Relaxed structures from a DFT study of interstitial Ni in GaAlAs2 (P-4m2)

They can include metastable forms and reference structures, such as a clean host or a free molecule. Learned potentials proposed many of the starting structures, and made any amorphous part.

A periodic cell (Al12As24Ga12Ni, charge -1, atomic moments summing to 0.4 μB), relaxed in r2SCAN with forces of up to 0.14 eV/Å left:
49
Lattice="-4.0142 -8.0284 -5.6691 4.0142 -8.0284 5.6691 -8.0284 4.0142 5.6691" pbc="T T T"
Al -2.028 -10.023 -2.813
Al -6.053 -6.032 -2.81
Al -2.026 -6.019 -2.808
As -1.997 -12.045 -1.432
As -6.062 -8.03 -1.405
As -2.039 -8.021 -1.389
As -6.04 -4.01 -1.419
As -1.985 -4.001 -1.428
Ga -4.058 -8.027 0.022
Ga -0.011 -8.018 0.011
Ga -8.033 -4.01 0.03
Ga -4.005 -3.95 -0.033
Ga 0.009 -4.012 0.041
Ga -0.017 0.003 0.008
Ga -0.05 -12.036 0.091
Ga -8.031 -8.022 0.067
As -3.998 -10.116 1.427
As -0.017 -6.028 1.445
As -4.005 -5.929 1.422
As -4.047 -1.996 1.441
As -0.023 -1.992 1.44
As -0.033 -14.078 1.461
As -0.023 -9.994 1.461
As -8.048 -6.003 1.458
As -8.039 -2.019 1.471
Ni -4.687 -8.002 2.351
Al -6.025 -9.995 2.843
Al 2.002 -10.021 2.849
Al -2.03 -6.019 2.85
Al 1.998 -6.027 2.846
Al -2.032 -1.994 2.838
Al -2.03 -10.019 2.864
Al -6.031 -6.046 2.856
Al -6.032 -2.003 2.88
As -2.024 -4.004 4.24
As -6.027 -12.019 4.265
As -2.063 -8.019 4.276
As 1.97 -8.024 4.275
As -6.025 -4.029 4.263
As -6.017 0.005 4.283
As -6.052 -8.028 4.354
Ga -0.002 -4.063 5.637
Ga -0.047 -8.025 5.703
Ga -4.012 -4.009 5.689
Ga -4.039 -8.02 5.755
As -4.012 -5.991 7.135
As -0.026 -6.026 7.109
As -4.03 -2.02 7.116
Al -2.009 -6.014 8.55

A periodic cell (Al12As24Ga12Ni, charge +2, atomic moments summing to 1.4 μB), relaxed in r2SCAN with forces of up to 0.15 eV/Å left:
49
Lattice="-4.0142 -8.0284 -5.6691 4.0142 -8.0284 5.6691 -8.0284 4.0142 5.6691" pbc="T T T"
Al -2.048 -10.004 -2.857
Al -5.979 -6.006 -2.787
As -1.956 -12.031 -1.384
As -6.029 -8.017 -1.391
As -2.036 -8.029 -1.41
As -6.019 -4.001 -1.39
As -2.017 -3.985 -1.42
Ga -8.047 -7.993 -0.001
Ga -4.024 -8.006 0.014
Ga -11.97 -4.007 0.03
Ga -8.02 -4.016 0.026
Ga -4.008 -4.005 0.002
As 0.021 -14.043 1.443
As -4.026 -10.023 1.438
As -0.038 -9.995 1.421
As -4.022 -6.002 1.433
As -0.044 -6.002 1.376
As -8.036 -1.999 1.426
As -4.012 -1.993 1.426
As -0.023 -2.015 1.419
As -8.043 -6.024 1.451
Al -6.041 -10.029 2.848
Al -2.025 -10.047 2.849
Al 1.957 -10.034 2.805
Al -6.027 -6.003 2.839
Al -2.014 -5.998 2.831
Al -6.034 -1.986 2.822
Al -2.016 -1.958 2.837
Al -10.022 -1.996 2.85
As -5.984 -12.038 4.246
As -6.019 -8.014 4.241
As -2.066 -8.011 4.229
As -6.045 -3.989 4.232
As -2.074 -3.982 4.226
As -6.017 0.014 4.233
As 2.075 -8.01 4.275
Ni 1.191 -6.011 5.138
Ga -0.098 -8.065 5.648
Ga -8.046 -3.999 5.637
Ga -0.111 -3.949 5.649
Ga -8.031 0.025 5.635
Ga -7.97 -8.018 5.71
Ga -4.045 -8.03 5.678
Ga -4.067 -3.988 5.663
As -4.056 -5.994 7.075
As -4.018 -1.984 7.091
As 0.014 -6.004 7.167
Al -6.068 -1.992 8.404
Al -2.086 -6.008 8.502

A periodic cell (Al12As24Ga12Ni), relaxed in r2SCAN with forces of up to 0.12 eV/Å left:
49
Lattice="-4.0142 -8.0284 -5.6691 4.0142 -8.0284 5.6691 -8.0284 4.0142 5.6691" pbc="T T T"
Ga -4.027 -8.028 -5.646
Al -2.032 -10.031 -2.828
Al -6.019 -6.011 -2.79
Al -2.02 -6.02 -2.825
As -2.05 -12.027 -1.409
As -6.025 -8.025 -1.392
As -2.035 -8.026 -1.423
As -6.028 -4.002 -1.392
As -2.043 -4.022 -1.409
Ga -0.048 -12.075 -0.023
Ga -8.036 -8.027 0.026
Ga -4.015 -8.025 0.041
Ga -0.022 -8.026 -0.014
Ga -8.034 -4.015 0.024
Ga -4.033 -4.006 0.036
Ga -0.035 -3.986 -0.025
As -0.015 -14.046 1.442
As 0.031 -10.104 1.446
As -4.032 -10.04 1.445
As -8.05 -6.022 1.444
As -4.041 -6.011 1.449
As -8.037 -2.004 1.44
As -0.026 -2.014 1.439
As 0.017 -5.952 1.454
As -4.018 -2.017 1.472
Ni -0.775 -8.031 2.29
Al -6.033 -10.048 2.852
Al -2.027 -10.044 2.854
Al 2.013 -10.036 2.869
Al -6.046 -6.008 2.856
Al -2.038 -6.013 2.861
Al 2.004 -6.014 2.87
Al -6.034 -2.005 2.866
Al -2.014 -2.01 2.88
As -6.056 -8.03 4.243
As -6.031 -12.043 4.275
As -2.013 -8.027 4.331
As 1.983 -8.026 4.272
As -6.027 -4.01 4.28
As -2.021 -4.021 4.278
As -6.028 0.002 4.268
Ga -4.083 -8.024 5.692
Ga 0 -8.03 5.734
Ga -4.016 -4.015 5.708
Ga -0.025 -4.015 5.706
As -4.01 -6.024 7.121
As 0.009 -6.011 7.134
As -4.027 -2.004 7.118
Al -2.002 -6.018 8.533

A periodic cell (Al12As24Ga12Ni, charge +1, atomic moments summing to 0.8 μB), relaxed in r2SCAN with forces of up to 0.20 eV/Å left:
49
Lattice="-4.0142 -8.0284 -5.6691 4.0142 -8.0284 5.6691 -8.0284 4.0142 5.6691" pbc="T T T"
Ga -4.02 -8.027 -5.643
Al -2.026 -10.034 -2.833
Al -6.02 -6.007 -2.797
Al -2.011 -6.011 -2.834
As -2.049 -12.022 -1.404
As -6.027 -8.026 -1.398
As -2.042 -8.023 -1.425
As -6.038 -4.003 -1.378
As -2.042 -4.028 -1.402
Ga -8.03 -8.026 0.023
Ga -4.026 -8.024 0.027
Ga -0.046 -8.024 -0.021
Ga -8.047 -4.017 0.025
Ga -4.034 -3.999 0.031
As -0.012 -14.035 1.446
As -4.049 -10.039 1.431
As -8.05 -6.022 1.441
As -4.059 -6.01 1.437
As -8.03 -2.005 1.434
As -0.025 -2.022 1.446
As 0.029 -10.109 1.476
As 0.014 -5.944 1.482
As -4.024 -2.024 1.479
Ni -0.75 -8.03 2.333
Al -2.05 -10.079 2.823
Al -2.059 -5.976 2.827
Al -6.039 -10.053 2.851
Al 2.033 -10.041 2.881
Al -6.055 -6.002 2.853
Al 2.021 -6.015 2.883
Al -6.04 -2.007 2.866
Al -2.016 -2.017 2.875
As -6.041 -8.027 4.234
As -6.035 -12.045 4.276
As -1.98 -8.029 4.327
As 1.996 -8.029 4.284
As -6.046 -4.011 4.297
As -2.035 -4.023 4.297
As -6.017 -0.001 4.265
Ga -8.059 -8.062 5.622
Ga -8.049 0.034 5.621
Ga -4.075 -8.024 5.686
Ga 0.025 -8.032 5.75
Ga -4.034 -4.012 5.715
Ga -0.024 -4.023 5.7
As -4.005 -6.025 7.118
As 0.006 -6.008 7.137
As -4.028 -2 7.118
Al -2.003 -6.02 8.533

A periodic cell (Al12As24Ga12Ni, charge +2, atomic moments summing to 1.6 μB), relaxed in r2SCAN with forces of up to 0.13 eV/Å left:
49
Lattice="-4.0142 -8.0284 -5.6691 4.0142 -8.0284 5.6691 -8.0284 4.0142 5.6691" pbc="T T T"
Ni -4.056 -8.03 -2.875
Al -6.018 -5.953 -2.859
As -2.005 -12.042 -1.452
As -6.008 -7.998 -1.414
As -1.991 -8.011 -1.444
As -5.993 -3.98 -1.426
As -2.016 -3.977 -1.448
Ga -3.995 -12.03 -0.013
Ga -3.995 -8.009 0.043
Ga -8.008 -3.984 -0.033
Ga -3.998 -3.988 -0.002
As 0.025 -14.025 1.387
As -3.983 -10.033 1.404
As 0.016 -10.027 1.41
As -7.986 -5.99 1.386
As -3.984 -5.99 1.415
As 0.017 -6.008 1.401
As -7.996 -1.993 1.396
As -3.987 -1.969 1.397
As 0.033 -1.999 1.375
Al -5.996 -10.01 2.799
Al -1.989 -10.01 2.822
Al -9.99 -6.041 2.789
Al -5.994 -6.016 2.812
Al -1.983 -6.01 2.823
Al -9.991 -1.953 2.795
Al -5.994 -1.996 2.799
Al -1.997 -2.02 2.808
As -5.981 -12.018 4.203
As -5.978 -8.023 4.223
As -1.991 -8.012 4.229
As 2.013 -8.01 4.208
As -5.981 -4 4.201
As -1.973 -4.002 4.228
As -6.01 0.031 4.192
Ga 0.013 -8.006 5.636
Ga -8.006 -7.934 5.566
Ga -7.936 -4.007 5.649
Ga -3.986 -4.004 5.63
Ga -8.021 -0.068 5.566
Ga -3.983 -8.007 5.656
Ga -4.088 0.011 5.682
As -3.987 -5.997 7.054
As 0.025 -6.014 7.064
As -3.98 -2.004 7.054
Al -5.981 -5.995 8.46
Al -1.988 -5.986 8.456
Al -5.986 -1.994 8.461
Ga -3.988 -3.994 11.228

A periodic cell (Al12As24Ga12Ni, charge +2, atomic moments summing to 1.5 μB), relaxed in r2SCAN:
49
Lattice="-4.0142 -8.0284 -5.6691 4.0142 -8.0284 5.6691 -8.0284 4.0142 5.6691" pbc="T T T"
Ni -3.501 -8.036 -3.228
Al -6.063 -5.996 -2.821
As -2.014 -12.057 -1.428
As -6.001 -8.027 -1.436
As -2.019 -8.03 -1.361
As -6.012 -4.002 -1.415
As -2.012 -4.003 -1.417
Ga -4.012 -12.04 0.001
Ga -4.039 -8.034 0.049
Ga -8.014 -4.013 -0.002
Ga -4.017 -4.021 0.003
As -0.046 -13.996 1.421
As -4.007 -10.051 1.429
As 0 -10.047 1.431
As -8.002 -6.022 1.406
As -4.002 -6.015 1.425
As 0.005 -6.033 1.419
As -0.037 -2.066 1.414
As -8.012 -2.008 1.411
As -4.012 -2.007 1.407
Al -6.017 -10.041 2.819
Al -2.011 -10.03 2.84
Al -9.978 -6.05 2.812
Al -6.003 -6.028 2.821
Al -2.004 -6.025 2.833
Al -9.987 -1.981 2.821
Al -6.008 -2.008 2.812
Al -2.043 -2.027 2.845
As -5.997 -12.044 4.239
As -5.975 -8.035 4.225
As -1.992 -8.025 4.241
As 1.998 -8.029 4.241
As -5.977 -4.015 4.215
As -1.991 -4.026 4.247
As -5.982 0.005 4.212
Ga -7.987 -7.945 5.571
Ga -7.981 -0.095 5.576
Ga -3.987 -8.021 5.666
Ga 0.002 -8.029 5.667
Ga -7.91 -4.032 5.674
Ga -3.989 -4.018 5.665
Ga -4.008 -0.008 5.661
As -4.007 -6.021 7.079
As -0.004 -6.023 7.079
As -3.998 -2.011 7.076
Al -5.999 -6.02 8.485
Al -2.007 -6.012 8.479
Al -5.997 -2.013 8.478
Ga -3.996 -4.016 11.252

A periodic cell (Al12As24Ga12Ni), relaxed in r2SCAN:
49
Lattice="-4.0142 -8.0284 -5.6691 4.0142 -8.0284 5.6691 -8.0284 4.0142 5.6691" pbc="T T T"
Al -2.042 -10.053 -2.857
Al -6.058 -6.013 -2.86
Al -2.048 -6.011 -2.849
As -6.063 -8.033 -1.47
As -2.023 -12.037 -1.433
As -2.021 -8.031 -1.389
As -6.036 -4.014 -1.434
As -2.029 -4.023 -1.43
Ga -8.056 -4.02 -0.059
Ga -0.028 -12.039 -0.003
Ga -4.087 -8.03 -0.022
Ga -0.008 -8.029 0.016
Ga -4.028 -4.013 -0.006
Ga -0.033 -4.023 0
As -0.036 -14.044 1.406
As -4.032 -10.037 1.396
As -0.016 -10.044 1.425
As -8.01 -6.099 1.413
As -4.021 -6.026 1.404
As -0.003 -6.018 1.425
As -4.039 -2.008 1.41
As -0.029 -2.012 1.398
As -8.023 -1.938 1.416
Ni -8.84 -4.022 2.205
Al -6.046 -10.035 2.796
Al -2.03 -10.036 2.823
Al 1.989 -10.045 2.835
Al -6.022 -6.026 2.827
Al -2.016 -6.022 2.821
Al 2.002 -6.015 2.833
Al -6.035 -2.003 2.831
Al -2.028 -2.022 2.806
As -6.054 -12.042 4.197
As -6.069 -8.04 4.215
As -2.023 -8.03 4.226
As 1.995 -8.03 4.23
As -6.049 -4.016 4.231
As -2.029 -4.018 4.229
As -6.076 0.014 4.216
Ga -4.062 -8.007 5.598
Ga -0.018 -4.017 5.646
Ga -4.072 -0.028 5.597
Ga -0.015 -8.035 5.652
Ga -4.035 -4.021 5.655
As -4.05 -6.037 7.066
As -0.032 -6.026 7.065
As -4.038 -2.003 7.062
Al -2.042 -6.02 8.464
Ga -4.019 -4.011 11.327

A periodic cell (Al12As24Ga12Ni, charge +1, atomic moments summing to 0.8 μB), relaxed in r2SCAN:
49
Lattice="-4.0142 -8.0284 -5.6691 4.0142 -8.0284 5.6691 -8.0284 4.0142 5.6691" pbc="T T T"
Al -2.066 -10.096 -2.885
Al -6.063 -6.009 -2.864
Al -2.073 -5.965 -2.882
As -6.05 -8.029 -1.478
As -2.035 -12.047 -1.42
As -1.989 -8.031 -1.393
As -6.06 -4.015 -1.428
As -2.05 -4.017 -1.414
Ga -8.086 -4.015 -0.074
Ga -0.027 -12.03 -0.01
Ga -4.09 -8.029 -0.018
Ga 0.022 -8.035 0.037
Ga -4.054 -4.013 -0.001
Ga -0.037 -4.03 -0.01
As -0.051 -14.043 1.388
As -0.02 -10.053 1.43
As -4.029 -10.04 1.389
As -8.014 -6.108 1.432
As -4.017 -6.026 1.402
As -0.006 -6.015 1.419
As -4.037 -2.006 1.402
As -0.044 -2.015 1.386
As -8.025 -1.926 1.437
Ni -8.77 -4.019 2.28
Al -6.037 -10.025 2.793
Al -2.037 -10.035 2.818
Al 1.986 -10.045 2.829
Al -6.004 -6.034 2.837
Al -2.014 -6.025 2.818
Al 1.995 -6.016 2.824
Al -6.014 -2.002 2.839
Al -2.034 -2.025 2.806
As -6.071 -12.04 4.2
As -6.059 -8.043 4.226
As -2.014 -8.033 4.22
As 1.984 -8.029 4.225
As -6.034 -4.019 4.236
As -2.029 -4.019 4.224
As -6.072 0.013 4.223
Ga -4.041 -7.984 5.581
Ga 3.983 -8.03 5.649
Ga -4.055 -0.048 5.575
Ga -0.014 -8.028 5.655
Ga -4.022 -4.016 5.653
Ga -0.032 -4.023 5.65
As -4.046 -6.031 7.074
As -0.032 -6.024 7.068
As -4.036 -2.001 7.07
Al -2.035 -6.025 8.466

A periodic cell (Al24As48Ga24Ni, charge +2, atomic moments summing to 1.4 μB), relaxed in r2SCAN with forces of up to 0.12 eV/Å left:
97
Lattice="8.0284 0 -11.3381 4.0142 12.0426 -5.6691 8.0284 4.0142 11.3381" pbc="T T T"
As 14.048 12.04 -12.763
As 10.049 12.058 -12.753
As 10.056 8.037 -12.742
Ga 12.069 8.026 -11.325
Ga 12.057 12.035 -11.327
As 8.045 2.001 -9.926
As 8.047 6.026 -9.924
As 12.058 6.034 -9.893
As 8.034 10.032 -9.905
As 12.054 10.033 -9.912
As 16.06 14.05 -9.922
Al 10.042 2.009 -8.493
Al 10.045 6.019 -8.493
Al 10.052 10.035 -8.502
Al 14.061 10.035 -8.5
As 6.055 4.018 -7.084
As 10.04 4.015 -7.089
As 6.038 8.019 -7.087
As 10.036 8.03 -7.091
As 14.055 8.034 -7.086
As 6.041 12.039 -7.075
As 10.053 12.028 -7.074
As 14.048 12.047 -7.096
Ga 12.044 4.012 -5.668
Ga 8.044 8.037 -5.659
Ga 12.046 8.025 -5.671
Ga 8.053 12.046 -5.657
Ga 12.061 12.04 -5.658
Ga 16.038 12.063 -5.674
Ga 8.055 4.013 -5.646
As 12.038 6.019 -4.256
As 12.037 10.031 -4.253
As 16.039 10.048 -4.259
As 4.083 1.964 -4.235
As 8.049 2.002 -4.244
As 8.049 6.025 -4.247
As 4.082 6.069 -4.234
As 4.017 10.037 -4.237
As 8.038 10.039 -4.244
As 12.049 14.044 -4.241
As 16.063 14.057 -4.245
Ni 3.332 4.018 -3.347
Al 6.085 1.998 -2.791
Al 10.054 2.011 -2.83
Al 6.086 6.035 -2.792
Al 10.05 6.024 -2.827
Al 14.035 6.011 -2.845
Al 6.035 10.037 -2.835
Al 10.043 10.039 -2.831
Al 14.034 10.051 -2.843
Al 18.006 10.083 -2.844
Al 10.052 14.045 -2.821
Al 14.053 14.043 -2.842
Al 18.059 14.056 -2.833
As 14.027 8.03 -1.451
As 2.055 4.019 -1.355
As 6.05 4.016 -1.398
As 10.051 4.016 -1.421
As 14.052 4.012 -1.426
As 6.04 8.045 -1.404
As 10.043 8.031 -1.422
As 10.04 12.04 -1.418
As 14.047 12.046 -1.421
Ga 16.022 15.989 -0.067
Ga 8.065 4.008 0.018
Ga 12.049 4.017 -0.003
Ga 8.05 8.032 0.01
Ga 12.034 8.032 0.003
Ga 15.966 8.028 0.01
Ga 8.031 12.048 -0.006
Ga 12.04 12.042 -0.001
Ga 16.047 12.045 -0.01
Ga 4.078 4.015 0.067
As 4.026 1.994 1.445
As 8.028 6.022 1.419
As 12.053 6.023 1.417
As 8.025 10.043 1.413
As 12.051 10.037 1.419
As 12.049 14.045 1.424
Al 10.037 6.022 2.808
Al 14.052 6.025 2.824
Al 10.034 10.043 2.806
Al 14.052 10.037 2.822
Al 10.035 14.057 2.82
Al 14.046 14.05 2.833
Al 6.039 6.027 2.85
As 6.017 4.013 4.246
As 10.006 4.021 4.231
As 10.009 8.032 4.222
As 10.007 12.041 4.231
Ga 12.029 8.027 5.561
Ga 12.014 12.115 5.596
Ga 8.008 3.999 5.667
Ga 8.021 8.034 5.673
As 8.012 6.015 7.078
Al 9.982 5.981 8.492
Ga 8.021 4.011 11.325

A periodic cell (Al24As48Ga24Ni), relaxed in r2SCAN:
97
Lattice="8.0284 0 -11.3381 4.0142 12.0426 -5.6691 8.0284 4.0142 11.3381" pbc="T T T"
As 10.098 8.008 -12.769
As 14.069 12.045 -12.758
As 10.089 12.06 -12.76
Ni 9.15 10.024 -11.9
Ga 8.034 4.01 -11.328
Ga 12.083 8.013 -11.328
Ga 12.078 12.048 -11.324
As 8.02 2.003 -9.902
As 8.04 6.02 -9.908
As 12.054 6.009 -9.908
As 12.051 10.03 -9.914
As 16.056 14.051 -9.913
As 8.018 10.043 -9.812
Al 10.037 2.007 -8.502
Al 6.022 6.024 -8.505
Al 10.049 6.026 -8.498
Al 10.061 10.039 -8.472
Al 14.057 10.032 -8.5
As 6.016 4.012 -7.094
As 10.03 4.015 -7.092
As 6.017 8.029 -7.094
As 10.043 8.024 -7.079
As 14.051 8.027 -7.085
As 6.016 12.042 -7.09
As 10.047 12.049 -7.07
As 14.044 12.042 -7.096
Ga 4.017 4.02 -5.661
Ga 8.023 4.012 -5.672
Ga 12.033 4.014 -5.667
Ga 4.02 8.027 -5.66
Ga 8.025 8.031 -5.673
Ga 12.045 8.019 -5.66
Ga 4.018 12.04 -5.658
Ga 8.025 12.039 -5.668
Ga 16.049 12.047 -5.684
Ga 12.052 12.053 -5.652
As 8.024 6.022 -4.252
As 16.034 10.043 -4.255
As 16.055 14.05 -4.266
As 4.027 2.011 -4.238
As 8.037 2.014 -4.24
As 4.006 6.024 -4.232
As 12.046 6.016 -4.238
As 4.026 10.034 -4.242
As 8.03 10.032 -4.247
As 12.04 10.032 -4.249
As 12.06 14.054 -4.227
Al 18.064 14.049 -2.866
Al 2.009 2.002 -2.835
Al 6.035 2.002 -2.825
Al 10.039 2.012 -2.83
Al 6.023 6.019 -2.831
Al 10.031 6.025 -2.838
Al 14.052 6.019 -2.825
Al 6.029 10.036 -2.828
Al 10.036 10.033 -2.836
Al 14.035 10.027 -2.831
Al 18.032 10.027 -2.849
Al 14.077 14.052 -2.814
As 2.005 4.014 -1.424
As 6.024 4.012 -1.417
As 10.028 4.021 -1.427
As 14.055 4.014 -1.416
As 6.047 8.027 -1.422
As 10.045 8.029 -1.422
As 14.057 8.025 -1.413
As 10.03 12.041 -1.427
As 14.031 12.03 -1.423
Ga 4.013 4.009 -0.002
Ga 8.03 4.01 0.008
Ga 12.035 4.01 -0.016
Ga 8.045 8.03 0.003
Ga 12.047 8.026 0.003
Ga 8.037 12.044 0.005
Ga 12.028 12.03 -0.006
Ga 16.019 12.017 0.01
As 4.015 2.005 1.421
As 8.025 6.024 1.42
As 12.022 6.011 1.415
As 8.036 10.036 1.426
As 12.04 10.032 1.425
As 12.018 14.047 1.404
Al 6.024 2.007 2.834
Al 6.026 6.019 2.842
Al 10.022 6.029 2.837
Al 14.019 6.024 2.822
Al 10.038 10.038 2.843
Al 10.03 14.05 2.841
Al 13.995 14.05 2.837
As 6.008 4.012 4.249
As 10.014 4.029 4.249
As 10.038 8.032 4.255
As 10.041 12.044 4.254
Ga 8.011 4.024 5.665
Ga 12 4.039 5.685
Ga 8.027 8.028 5.672
As 8.026 6.022 7.096

A periodic cell (Al24As48Ga24Ni, charge +1, atomic moments summing to 0.8 μB), relaxed in r2SCAN:
97
Lattice="8.0284 0 -11.3381 4.0142 12.0426 -5.6691 8.0284 4.0142 11.3381" pbc="T T T"
As 10.006 8.043 -12.777
As 10.039 12.045 -12.756
As 14.047 12.03 -12.752
Ga 11.99 8.112 -11.375
Ga 8.032 12.038 -11.339
Ga 12.038 12.042 -11.335
As 8.03 2.004 -9.919
As 8.013 6.025 -9.93
As 8.028 10.038 -9.912
As 12.053 10.039 -9.889
As 16.06 14.051 -9.921
As 12.055 6 -9.83
Al 6.028 2.006 -8.504
Al 10.026 2 -8.501
Al 9.974 6.034 -8.485
Al 6.023 10.033 -8.5
Al 10.026 10.05 -8.497
Al 14.075 10.028 -8.493
Al 14.062 14.046 -8.501
As 6.032 4.014 -7.097
As 10.045 4.012 -7.096
As 6.027 8.029 -7.088
As 10.042 8.044 -7.085
As 14.062 8.034 -7.071
As 6.029 12.038 -7.089
As 14.055 12.04 -7.092
As 10.043 12.07 -7.089
Ga 8.032 4.011 -5.677
Ga 12.048 4.018 -5.664
Ga 8.027 8.027 -5.666
Ga 12.05 8.025 -5.659
Ga 8.031 12.033 -5.674
Ga 12.055 12.041 -5.669
Ga 16.062 12.036 -5.668
As 3.997 2.016 -4.263
As 4.008 6.023 -4.268
As 3.993 10.031 -4.261
As 16.053 14.049 -4.257
As 8.039 2.009 -4.246
As 8.047 6.013 -4.244
As 12.049 6.02 -4.243
As 8.038 10.028 -4.241
As 12.049 10.037 -4.249
As 16.067 10.035 -4.239
As 12.063 14.037 -4.236
Al 6.004 2.002 -2.884
Al 6.018 6.045 -2.895
Al 5.998 10.067 -2.883
Al 2.021 6.021 -2.831
Al 10.05 6.02 -2.824
Al 14.056 6.02 -2.832
Al 10.049 10.038 -2.83
Al 14.056 10.038 -2.833
Al 14.066 14.048 -2.824
Al 10.062 14.053 -2.822
Al 18.048 14.067 -2.845
As 1.977 4.001 -1.435
As 6.067 3.988 -1.388
As 10.06 4.011 -1.422
As 14.059 4.014 -1.424
As 10.063 8.03 -1.421
As 14.049 8.03 -1.426
As 6.087 8.062 -1.415
As 10.039 12.042 -1.42
As 14.045 12.042 -1.42
Ni 5.209 6.023 -0.499
Ga 3.943 3.925 -0.006
Ga 8.091 4.001 0.031
Ga 12.062 4.015 0.002
Ga 8.094 8.041 0.028
Ga 12.06 8.025 0.008
Ga 16.039 8.023 -0.001
Ga 8.036 12.047 -0.002
Ga 12.044 12.039 0.004
Ga 16.04 12.054 0.001
As 8.055 6.021 1.433
As 12.054 6.018 1.423
As 8.046 10.048 1.429
As 12.046 10.034 1.421
As 12.049 14.042 1.426
As 4.025 1.98 1.451
Al 10.062 6.021 2.849
Al 10.049 10.042 2.841
Al 14.045 10.039 2.837
Al 10.039 14.053 2.83
Al 6.075 6.018 2.883
As 10.039 8.033 4.247
As 10.032 12.05 4.243
As 6.036 4.005 4.268
As 10.045 4.012 4.253
Ga 12.048 8.032 5.648
Ga 12.037 12.045 5.65
Ga 8.047 4.005 5.681
Ga 8.045 8.029 5.683
As 8.028 6.015 7.088
Al 10.027 6.006 8.498
Ga 8.032 4.017 11.329

A periodic cell (Al12As24Ga12Ni, charge +2, atomic moments summing to 1.7 μB), relaxed in r2SCAN:
49
Lattice="-4.0142 -8.0284 -5.6691 4.0142 -8.0284 5.6691 -8.0284 4.0142 5.6691" pbc="T T T"
Al -6.002 -5.995 -2.829
Al -1.964 -9.924 -2.719
As -1.993 -12.034 -1.436
As -5.935 -8.026 -1.449
As -6.016 -4.02 -1.389
As -2.065 -4.01 -1.417
As -1.978 -7.949 -1.342
Ga -7.912 -8.039 -0.063
Ga -0.081 -4.017 -0.054
Ga -11.986 -4.015 0.019
Ga -8.033 -3.996 0.004
Ga -3.991 -8.018 0.061
Ga -4.038 -4.009 0.054
As 0.015 -14.05 1.43
As -3.999 -10.04 1.433
As -0.005 -10.045 1.447
As -8.033 -6.045 1.437
As -4 -6.014 1.458
As 0.043 -5.99 1.474
As -7.995 -2.009 1.459
As -3.988 -2.001 1.461
As 0.07 -2.033 1.466
Al -10.015 -1.993 2.835
Al -5.997 -10.014 2.857
Al -2.007 -10.041 2.868
Al -6 -6.052 2.878
Al -2.007 -6.002 2.896
Al -5.99 -2.034 2.87
Al -1.985 -2.045 2.865
Al 2.029 -6.128 2.953
As -6.01 -12.029 4.25
As 2.025 -8.101 4.331
As -5.975 -8.037 4.278
As -1.981 -8.03 4.262
As -6.017 -4.031 4.264
As -2.019 -4.007 4.297
As -6.013 0.005 4.281
Ga -7.973 -8.029 5.672
Ga -3.968 -8.034 5.697
Ga -0.006 -8.035 5.712
Ga -7.978 -4.02 5.708
Ga -4.035 -4.034 5.692
Ga -0.016 -4.02 5.69
As -3.996 -6.028 7.124
As 0.023 -6.024 7.107
As -4.037 -1.989 7.125
Ni -6.011 0.017 7.135
Al -6.011 -6.027 8.508
Al -1.981 -5.995 8.521

A periodic cell (Al12As24Ga12Ni, charge +2, atomic moments summing to 1.5 μB), relaxed in r2SCAN:
49
Lattice="-4.0142 -8.0284 -5.6691 4.0142 -8.0284 5.6691 -8.0284 4.0142 5.6691" pbc="T T T"
Al -6.041 -6.01 -2.824
As -6.028 -8.01 -1.41
As -2.034 -8.011 -1.415
As -6.023 -4.008 -1.42
As -2.031 -4.007 -1.424
As -2.034 -12.041 -1.347
Ga -8.029 -8.015 0.001
Ga -4.035 -8.023 0.013
Ga -8.021 -4.002 0.002
Ga -4.028 -4.002 0.001
Ga -4.053 -12.045 0.062
As -0.016 -14.045 1.434
As -4.021 -10.02 1.43
As -0.014 -10.028 1.434
As -0.05 -6.063 1.417
As -8.028 -6.014 1.417
As -4.027 -6.009 1.414
As -8.038 -2.001 1.415
As -4.039 -1.999 1.415
As -0.068 -1.946 1.423
Ni 0.485 -3.995 2.469
Al -6.022 -10.032 2.827
Al -2.027 -10.034 2.842
Al -10.001 -5.995 2.83
Al -6.025 -6.012 2.817
Al -2.059 -6.034 2.848
Al -10.031 -1.997 2.82
Al -6.04 -1.991 2.817
Al -2.068 -1.976 2.852
As -5.995 -12.04 4.231
As -5.996 -8.019 4.221
As -5.998 -4.001 4.221
As -1.997 -4.006 4.239
As -6.013 0.007 4.244
As -2.01 -8.032 4.251
As 1.986 -8.033 4.251
Ga -8.001 -11.951 5.583
Ga -8.003 -4.098 5.578
Ga -8.025 0.008 5.588
Ga -7.924 -8.021 5.686
Ga -4.008 -8.024 5.669
Ga -0.016 -8.018 5.676
Ga -4.019 -4.013 5.668
As -4.016 -6.017 7.08
As -0.012 -6.035 7.11
As -4.006 -1.997 7.082
Al -6.011 -6.015 8.487
Al -2.024 -6.017 8.496
Al -5.987 -2.025 8.486

A periodic cell (Al12As24Ga12Ni), relaxed in r2SCAN with forces of up to 0.12 eV/Å left:
49
Lattice="-4.0142 -8.0284 -5.6691 4.0142 -8.0284 5.6691 -8.0284 4.0142 5.6691" pbc="T T T"
Al -2.017 -10.012 -2.793
Al -6.056 -5.99 -2.771
Al -2.035 -6.006 -2.8
As -2.018 -12.021 -1.399
As -6.04 -8.009 -1.385
As -2.032 -8.009 -1.385
As -5.959 -3.957 -1.376
As -2.028 -3.999 -1.388
Ga -0.02 -12.031 0.035
Ga -8.06 -8.002 0.015
Ga -4.039 -8.04 0.041
Ga -0.019 -8.011 0.031
Ga -8.072 -4.005 0.048
Ga -0.017 -4.015 0.031
Ga -3.983 -4.037 0.1
Ga -0.083 0.004 0.111
As -0.012 -10.016 1.446
As -8.062 -1.991 1.441
As -0.039 -14.021 1.476
As -4.033 -10.055 1.466
As -8.051 -6.006 1.456
As -4.036 -6.046 1.485
As -0.018 -6.012 1.462
As -4.039 -2.009 1.484
As -0.022 -2.021 1.477
Al -6.057 -10.013 2.858
Al -2.012 -10.011 2.865
Al 1.991 -10.018 2.87
Al -6.057 -6.003 2.879
Al -2.018 -6.001 2.879
Al 1.991 -6.002 2.872
Al -6.064 -1.997 2.87
Al -2.027 -1.982 2.885
Ni -4.033 -12.607 3.353
As -6.149 -11.992 4.278
As -6.049 -8.012 4.273
As -2.042 -8.004 4.279
As 1.977 -8.012 4.286
As -6.043 -3.996 4.279
As -2.046 -3.992 4.273
As -6.052 0.012 4.269
Ga -0.037 -8.074 5.696
Ga -4.049 -8.003 5.702
Ga -4.041 -3.997 5.711
Ga -0.024 -4 5.665
As -4.028 -6.004 7.127
As -0.022 -6.003 7.072
As -4.045 -1.978 7.11
Al -2.019 -6.001 8.552
